DFT results

m-HfO2, carbon in an interstitial position (C_{i}), N↑ − N↓ equivalent to 1 μB at q = +3 and 0 μB at q = +2, higher-lying local minimum at q = +2
functional: r2SCAN
remark: one charge is never the lowest (negative U); the host also self-traps holes; such barriers missed their lab check, and real ones can be far lower
classical hole capture barrier at charge +2 from the configuration coordinate diagram: 0.00 eV
activation barrier for capture of a hole at charge +2, Marcus model: 0.00 eV